Calculations on Ge(NH2)2 [Cmc21] with DFT-HSE06 yield a calculated direct gap E$_{g}$^dir of 1.95 eV.
With DFT-r2SCAN, we obtain for SnF2 [P42/mnm] a calculated direct gap E$_{g}$^dir of 3.00 eV.